HSE06 hybrid DFT run on BaPbAl4O8 (P2_1) finished: κL along the highest-κL direction (HSE06, 300 K) = 1.92 W/(m·K)